DFT results

According to a mean-field microkinetic model on rev-vdW-DF2 (worse than guessing on published processes), the Ru(PF3)5/N2O thermal ALD process for Ru on Ru(0001) (doses: 10 Pa for 2 s then 100 Pa for 10 s, with 5 s purges) (remark: this model missed its lab check; no growth of Ru; that may be false, as this functional puts deposition too far uphill) has a net growth per cycle (GPC) of Ru at 100 °C of 0.00 atoms/nm².